Simulation summary

Within GW (G0W0@LDA), AgIO4 (I-42m, tetragonal) (+2% biaxial strain in the (001) plane) is found to have a computed minimum direct band gap of 2.423 eV. Within PET-OMat-S (machine-learned potential), ordered Al0.5Ga0.5As (F-43m, cubic) is found to have an energy relative to the ordered P-4m2 structure of -0.588 meV atom⁻¹. Within LDA, strontium titanium niobium oxide (Sr2TiNbO6) (P4/mmm, tetragonal) (remark: doubtful: it includes the strain energy of another functional's geometry) is found to have a formation energy from the elements of -3.4 eV per atom. scandium copper gallium oxide (ScCu2GaO4) (P312, trigonal) (+3% biaxial strain in the (0001) plane, other dimensions held) was studied in GGA-PBEsol, where its average nearest-neighbour interatomic distance equals 1.907 Å, its shortest bond length from O to its first coordination sphere equals 1.843 Å and its longest O–neighbour distance in the first coordination sphere equals 2.159 Å. Within vdW-DF-cx, rhombohedral GeI3Rb (+1.5% biaxial strain in the (10-10) plane) (remark: doubtful: the k-mesh, or the interpolation on it, may be too coarse) is found to have a harmonic average of the effective mass of holes over crystal directions of 0.086 m₀ and a strain energy of 1.545 meV atom⁻¹. Within r²SCAN, IrAl intermetallic (Pm-3m, cubic) (on the lattice of NiAl) (remark: doubtful) is found to have a N(E) within ~0.2 eV of EF of 0.159 states/eV per atom and a mean Fermi speed of 5.968 10⁵ m/s. Within GGA-PBE, zinc-blende AlAs (F-43m) (+4.5% uniaxial strain along [001], other dimensions held) is found to have an average nearest-neighbour interatomic distance of 2.521 Å, a shortest bond length from Al to its first coordination sphere of 2.521 Å and a longest Al–neighbour distance in the first coordination sphere of 2.521 Å. wurtzite AsGa (P63mc, hexagonal) was studied in PET-MAD-S 1.6 (machine-learned potential), where its arithmetic mean of the Voigt and Reuss shear moduli equals 40.30 GPa, its Hill-averaged Young's modulus equals 99.80 GPa, its total energy per atom referenced to the zinc-blende (B3) structure equals 11.54 meV atom⁻¹, its Poisson's ratio from the Hill-averaged bulk and shear moduli equals 0.238, its Vickers hardness HV from an empirical formula equals 6.085 GPa and its longitudinal sound speed in the polycrystalline material equals 4.723 km s⁻¹. When AsGa (F-43m) is measured, the Poisson's ratio is 0.25, the Knoop hardness is 750 kgf/mm² (50 g load) and the longitudinal speed of sound is 5.24 km/s. When AsGa (phase not stated) is measured, the shear modulus is 46.6 GPa (isotropic average). When AsGa (zincblende, F-43m) is measured, the Young's modulus is 120.4 GPa (isotropic polycrystal average).